Computed values

Task: estimate the DFT (r2SCAN) result for Mg2Te3O (space group P21, no. 4).
Answer: lowest optical phonon frequency at Γ (imaginary shown as negative) 43.81 1/cm, average electronic part of the relative permittivity 7.778 and zero-frequency electronic refractive index (directional average) 2.789

Q: What does SG4 give for CaAuH3 (space group R3m, no. 160)?
A: The lowest optical phonon frequency at Γ (imaginary shown as negative) is -171.2 1/cm.

Task: estimate the DFT-PBEsol result for Cd4HgS4Se (space group R3m, no. 160).
Answer: lowest optical phonon frequency at Γ (imaginary shown as negative) 20.35 1/cm, average κL at 300 K 2.280 W/mK, basal-plane (⊥ c) lattice thermal conductivity at T = 300 K 2.927 W/mK and isotopically pure lattice thermal conductivity κ_pure at 300 K, averaged over x, y and z 2.339 W/mK

Q: What does hybrid DFT (HSE06) give for ZrRhPdAu (space group Pmmm, no. 47) (-1.6% uniaxial strain along [010])?
A: The lowest optical phonon frequency at Γ (imaginary shown as negative) is 109.1 1/cm.

Task: estimate the EAM (force field) result for Ag3Al (space group Imm2).
Answer: lowest optical phonon frequency at Γ (imaginary shown as negative) 66.31 1/cm

Task: estimate the hybrid DFT (HSE06) result for Zn2Ge2P3Sb (space group C2, no. 5) (-3.6% uniaxial strain along [010], other dimensions held).
Answer: lowest optical phonon frequency at Γ (imaginary shown as negative) 78.34 1/cm

Task: estimate the hybrid DFT (HSE06) result for LaCuIrP2 (space group I-4m2, no. 119).
Answer: lowest optical phonon frequency at Γ (imaginary shown as negative) 73.17 1/cm

Task: estimate the PET-OMat-S+D3(BJ) (machine-learned potential) result for CaAgSeI (space group R-3m, no. 166) (on the lattice of CaAgTeI).
Answer: lowest optical phonon frequency at Γ (imaginary shown as negative) 15.87 1/cm

Task: estimate the DFT (r2SCAN) result for Rb3YCl6 (space group R-3, no. 148).
Answer: lowest optical phonon frequency at Γ (imaginary shown as negative) 48.72 1/cm

Q: What does hybrid DFT (HSE06) give for Ga2MoWO8F2 (space group P-4m2, no. 115) (+0.8% uniaxial strain along [100])?
A: The lowest optical phonon frequency at Γ (imaginary shown as negative) is -28.27 1/cm.

Task: estimate the DFT-PBEsol result for MnCuAl (space group P4/nmm, no. 129).
Answer: lowest optical phonon frequency at Γ (imaginary shown as negative) 141.4 1/cm

Q: What does DFT (LDA) give for Ba2Mg (space group I4/mmm, no. 139) (remark: doubtful: it relaxed to a cell whose proportions differ from the given one's by over 8%)?
A: The lowest optical phonon frequency at Γ (imaginary shown as negative) is 72.42 1/cm.

Q: What does CAM-B3LYP give for Sr2LaTaO6 (space group R-3, no. 148)?
A: The lowest optical phonon frequency at Γ (imaginary shown as negative) is 75.13 1/cm.

Task: estimate the DFT (r2SCAN) result for LiFeCl4 (space group I-4, no. 82).
Answer: lowest optical phonon frequency at Γ (imaginary shown as negative) 58.56 1/cm

Task: estimate the DFT-PBEsol result for Hf2TiRh (space group P4/mmm, no. 123).
Answer: lowest optical phonon frequency at Γ (imaginary shown as negative) 86.61 1/cm

Q: What does PET-OMat-S (machine-learned potential) give for Rh2AgIn (space group P4/mmm, no. 123)?
A: The lowest optical phonon frequency at Γ (imaginary shown as negative) is 128.5 1/cm.

Q: What does PET-OMat-S+D3(BJ) (machine-learned potential) give for Ag2GeTe2S (space group Cmc21, no. 36) (at 1 GPa)?
A: The lowest optical phonon frequency at Γ (imaginary shown as negative) is 12.40 1/cm.

Q: What does DFT-PBEsol give for orthorhombic BaSi2 (-3% uniaxial strain along [010])?
A: The lowest optical phonon frequency at Γ (imaginary shown as negative) is 54.06 1/cm.

Q: What does hybrid DFT (HSE06) give for YAlSn (space group P-6m2, no. 187) (on the lattice of LaAlSn)?
A: The lowest optical phonon frequency at Γ (imaginary shown as negative) is -84.05 1/cm.

Task: estimate the DFT (r2SCAN) result for CdSiN2 (space group I-42d, no. 122) (at 8 GPa).
Answer: lowest optical phonon frequency at Γ (imaginary shown as negative) 133.0 1/cm, average κL at 300 K 30.67 W/mK, basal-plane (⊥ c) lattice thermal conductivity at T = 300 K 31.95 W/mK, κL along the c axis at 300 K 28.13 W/mK and isotopically pure lattice thermal conductivity κ_pure at 300 K, averaged over x, y and z 32.97 W/mK

Q: What does DFT (r2SCAN) give for Pb2ZrNbO6 (space group R3m, no. 160)?
A: The lowest optical phonon frequency at Γ (imaginary shown as negative) is -62.86 1/cm.

Task: estimate the PET-OMAD-S (machine-learned potential) result for HfTi4VN6 (space group P4/mmm, no. 123).
Answer: lowest optical phonon frequency at Γ (imaginary shown as negative) 91.05 1/cm

Q: What does optB88-vdW give for SnGe4Pb (space group Imm2, no. 44) (at 3 GPa)?
A: The lowest optical phonon frequency at Γ (imaginary shown as negative) is 16.86 1/cm.

Task: estimate the DFT-PBEsol result for MgCdPb2As4 (space group I-4, no. 82).
Answer: lowest optical phonon frequency at Γ (imaginary shown as negative) 37.91 1/cm